AsMnSe<sub>3</sub> (#12) | r2SCAN+rVV10 | ρ<sub>calc</sub>: 4.95 g/cm³ | energy relative to competing phases: 75 meV per atom | energy of cohesion: 3.31 eV per atom
Al<sub>4</sub>FeMn<sub>3</sub> (#123) | r2SCAN meta-GGA | bulk modulus: 105 GPa
CuPd<sub>2</sub>Ta (#59), interstitial He atom | r2SCAN meta-GGA | net spin moment change of the simulation cell after inserting one helium atom: 0.00 μ_B
BiNaSe<sub>2</sub> (#166), neutral Se vacancy | r2SCANh | change in total cell magnetization due to one vacancy: 0.00 μ_B
alpha-protactinium metal | r2SCAN meta-GGA | enthalpy of formation: 0.00 eV per atom
BeCN<sub>2</sub> (#119) | HSE06 hybrid DFT | calculated E<sub>g</sub> (direct): 5.52 eV
CuN<sub>2</sub>Zr<sub>4</sub> (#63), interstitial S atom | r2SCAN meta-GGA (remark: with one N atom pushed out of its site, with the framework broken) | single-atom sulfur binding energy in the host: 0.57 eV
scheelite-type strontium molybdate(VI) | HSE06 hybrid DFT | calculated band gap: 5.41 eV
Ge<sub>2</sub>KO<sub>9</sub>V<sub>3</sub> (#194), element: V | PBEsol+U+V (U and V by linear response) | largest magnetic moment on any atom calculated with PBEsol+U+V: 1.51 μ_B
γ-indium(II) selenide (#160) | r2SCAN+rVV10 | enthalpy of formation: -0.65 eV per atom [expt.: formation enthalpy -118 kJ/mol (rhombohedral, 298 K)]
Be<sub>15</sub>HgTe<sub>32</sub>Zn<sub>16</sub> (#119) | HSEsol | calculated band gap: 2.48 eV
CGaTi<sub>6</sub>(3-2-12) slab (#148) | r2SCAN meta-GGA | surface energy σ: 1.88 J m⁻²
HgBeSe2 (P-4m2) | r2SCAN+rVV10 | volume per atom: 22.4 Å3/atom
Cu<sub>12</sub>Ni<sub>5</sub>Sr<sub>2</sub> (#166) | r2SCAN meta-GGA | ρ<sub>calc</sub>: 7.90 g/cm³ | energy relative to competing phases: 28 meV per atom | energy of cohesion: 3.89 eV per atom | DOS at the Fermi level: 0.44 per eV per atom
Ti4MoTe4 (I4/m), (110) surface | r2SCAN meta-GGA | work function φ: 3.72 eV
C<sub>3</sub>GaZr<sub>4</sub> (#194), neutral C vacancy | r2SCAN meta-GGA | change in total cell magnetization due to one vacancy: 0.00 μ_B